{"compound": "La on Mo's site in amorphous MoN", "system": "mean over sites", "method": "PBEsol on r²SCAN geometries", "remark": "not checked against measurements; a learned potential made the glass; some hops end in hardly any well; only 1 site gave a value; sites were chosen for an easy hop of the host's atom", "barrier to hop into a neighbouring Mo vacancy [eV]": 0.12, "activation energy of the vacancy hop relative to Mo's own (barrier difference less binding) [eV]": -2.16}